[r²SCAN] diamond-cubic Ge, nitrogen on a lattice site, net charge -1 e (remark: sensitive to a small gap between the defect's levels): N self-force constant (same in all directions) = 6.1 eV/Å²
[HSE] 4H-SiC in P63mc, interstitial N, 4H polytype, neutral, 1 unpaired electron (remark: from a small supercell, whose images affect the defect strongly): N self-force constant along the softest principal axis = 5.1 eV/Å², intermediate principal on-site spring constant k_mid of nitrogen = 46.0 eV/Å², maximum principal value of the onsite force-constant tensor Φ_ii of the nitrogen atom = 54.3 eV/Å²
[HSE] β-Si3N4 in P63/m, No. 176, site: N, Wyckoff 2c (3-fold axis): N self-force constant along the softest principal axis = 10.7 eV/Å², intermediate principal on-site spring constant k_mid of nitrogen = 40.0 eV/Å², maximum principal value of the onsite force-constant tensor Φ_ii of the nitrogen atom = 40.0 eV/Å²
[HSE] cubic BAs in F-43m, No. 216, nitrogen in an interstitial position, net charge -1 e (remark: from a small supercell, whose images affect the defect strongly; rough, as an atom is too loosely held to be harmonic; rough, as it relaxed to another structure than r2SCAN's; that move may be an artifact of one k-point; rough, as its distortion may be an artifact of one k-point): N self-force constant along the softest principal axis = 1.7 eV/Å², intermediate principal on-site spring constant k_mid of nitrogen = 13.4 eV/Å², maximum principal value of the onsite force-constant tensor Φ_ii of the nitrogen atom = 66.8 eV/Å²
[HSE] α-Al2O3 in R-3c, interstitial N, charge -3: N self-force constant along the softest principal axis = 16.4 eV/Å², intermediate principal on-site spring constant k_mid of nitrogen = 27.4 eV/Å², maximum principal value of the onsite force-constant tensor Φ_ii of the nitrogen atom = 35.5 eV/Å²
[GGA-PBEsol] C in Fd-3m, interstitial N, charge +1 (remark: from a small supercell, whose images affect the defect strongly; the force constants are rough): N self-force constant along the softest principal axis = 10.3 eV/Å², intermediate principal on-site spring constant k_mid of nitrogen = 63.3 eV/Å², maximum principal value of the onsite force-constant tensor Φ_ii of the nitrogen atom = 104 eV/Å²
[HSE] diamond cubic Si, nitrogen in an interstitial position, net charge +1 e (remark: from a small supercell, whose images affect the defect strongly): N self-force constant along the softest principal axis = 3.7 eV/Å², intermediate principal on-site spring constant k_mid of nitrogen = 27.3 eV/Å², maximum principal value of the onsite force-constant tensor Φ_ii of the nitrogen atom = 31.4 eV/Å²
[HSE] rutile GeO2 in P42/mnm, N on O's site, charge -1: N self-force constant along the softest principal axis = 7.5 eV/Å², intermediate principal on-site spring constant k_mid of nitrogen = 33.9 eV/Å², maximum principal value of the onsite force-constant tensor Φ_ii of the nitrogen atom = 48.3 eV/Å²